Sn₁/h-BN monolayer (single adatom) by rev-vdW-DF2 (remark: the same calculation in r2SCAN+rVV10 missed its lab check on barriers) → hopping barrier along the easiest diffusion direction 0.195 eV
single W adatom on Zn-substituted Mo(110) (Zn in 1/4 of the top layer) by RPBE (remark: not checked against measurements; the added element's arrangement is assumed) → hopping barrier along the easiest diffusion direction 1.703 eV, exchange diffusion barrier with a surface atom 1.082 eV
isolated B adatom on a 1T-ZrS2 monolayer by DFT (PBEsol) (remark: the same calculation in r2SCAN+rVV10 missed its lab check on barriers) → hopping barrier along the easiest diffusion direction 0.873 eV
single Ag adatom on monolayer WSe2 under 1.5% of biaxial tension by rev-vdW-DF2 (remark: the same calculation in r2SCAN+rVV10 missed its lab check on barriers) → hopping barrier along the easiest diffusion direction 0.060 eV
single Co adatom on 1.5% biaxially tensile-strained Ta(110) by DFT (PBEsol) (remark: not checked against measurements; functionals disagree on its spin) → hopping barrier along the easiest diffusion direction 0.607 eV
single S atom adsorbed on Os(0001) by r2SCAN+rVV10 (remark: this method missed its lab check on barriers) → hopping barrier along the easiest diffusion direction 0.624 eV
a single Pt adatom on Pt(111) with a quarter monolayer of Cl by r2SCAN+rVV10 (remark: not checked against measurements; the search for paths was incomplete; a lower route may have been missed; the adatom is metastable, as it's lower once it enters or rearranges the surface; it may sink or react before it hops; the slab's magnetism may be an artefact; the clean slab's structure differs between functionals; the added element's arrangement is assumed) → hopping barrier along the easiest diffusion direction 0.849 eV
single Sb atom adsorbed on Zr(0001) by r2SCAN+rVV10 (remark: this method missed its lab check on barriers; the slab's magnetism may be an artefact) → hopping barrier along the easiest diffusion direction 0.087 eV
single Re atom adsorbed on Hf(0001) by RPBE (remark: the same calculation in r2SCAN+rVV10 missed its lab check on barriers; the slab's magnetism may be an artefact) → hopping barrier along the easiest diffusion direction 0.202 eV
a single W adatom on Cu(111) with Sn in a quarter of its top layer by RPBE (remark: not checked against measurements; the adatom is metastable, as it's lower once it enters or rearranges the surface; functionals disagree on its spin; the added element's arrangement is assumed) → hopping barrier along the easiest diffusion direction 0.459 eV, exchange diffusion barrier with a surface atom 0.811 eV
isolated V adatom on the bare MgO(100) surface by HSE06//r2SCAN+rVV10 (remark: the same calculation in r2SCAN+rVV10 missed its lab check on barriers; functionals disagree on its spin) → hopping barrier along the easiest diffusion direction 0.451 eV
one Ta atom adsorbed on clean p(2×2)-reconstructed Ge(100) with asymmetric dimers by DFT (PBEsol) (remark: the same calculation in r2SCAN+rVV10 missed its lab check on barriers; it lies within the top layers, so is no ordinary adatom; assumes that the spin changes freely along the path) → hopping barrier along the easiest diffusion direction 2.619 eV
lone W adatom on two epitaxial Ru monolayers strained to the in-plane lattice of the underlying Rh(111) by r2SCAN+rVV10 (remark: not checked against measurements; the slab's magnetism may be an artefact; the added element's arrangement is assumed) → hopping barrier along the easiest diffusion direction 0.667 eV
one W atom adsorbed on θ-TaN(0001) with NH occupying every site of the next N layer by rev-vdW-DF2 (remark: the same calculation in r2SCAN+rVV10 missed its lab check on barriers; the search for paths was incomplete; a lower route may have been missed; the adatom is metastable, as it's lower once it enters or rearranges the surface; it may sink or react before it hops; a saddle lies slightly off the traced path; it has partly or wholly broken a bond of the surface; an idealized termination) → hopping barrier along the easiest diffusion direction 2.098 eV
one Ga adatom on Cl/Si(100)-(2×1) with Cl–Si–Si–Cl dimers by DFT (PBEsol) (remark: the same calculation in r2SCAN+rVV10 missed its lab check on barriers) → hopping barrier along the easiest diffusion direction 0.551 eV
single Re atom adsorbed on Pd(111) by RPBE (remark: the same calculation in r2SCAN+rVV10 missed its lab check on barriers; functionals disagree on its spin; the slab's magnetism may be an artefact) → hopping barrier along the easiest diffusion direction 0.062 eV, exchange diffusion barrier with a surface atom 0.478 eV
a single Pb adatom on bare TiN(100) by RPBE (remark: the same calculation in r2SCAN+rVV10 missed its lab check on barriers; the program warned about an electronic state) → hopping barrier along the easiest diffusion direction 0.487 eV
single Al adatom on Al(111) with 25% of the surface-layer atoms replaced by Mg by r2SCAN+rVV10 in VASP (remark: not checked against measurements; the added element's arrangement is assumed) → hopping barrier along the easiest diffusion direction 0.742 eV
single gold adatom on iridium (111) subjected to 1.5% in-plane biaxial compression by RPBE (remark: not checked against measurements) → hopping barrier along the easiest diffusion direction 0.126 eV
isolated Pd adatom on H-covered Ru(0001) (1 ML H, fcc sites) by RPBE (remark: the same calculation in r2SCAN+rVV10 missed its lab check on barriers) → hopping barrier along the easiest diffusion direction 0.306 eV